{"compound": "the reaction Ru(CH2CHCH2)* → Ru* + CH2CHCH2* on Ru(0001)", "method": "optB88-vdW//rev-vdW-DF2", "remark": "the same calculation in rev-vdW-DF2 missed its lab check", "forward activation barrier from the adsorbed reactant [eV]": 0.56}
{"compound": "detachment of acac from SiH₃ in SiH₃OC(CH₃)(CHC(CH₃)(O))* on Mo(110), with both fragments remaining adsorbed", "system": "acac: acetylacetonate", "method": "optB88-vdW//rev-vdW-DF2", "remark": "the same calculation in rev-vdW-DF2 missed its lab check; a lower, chelated state may have been missed; it probably has a faster way to split", "forward activation barrier from the adsorbed reactant [eV]": 0.26}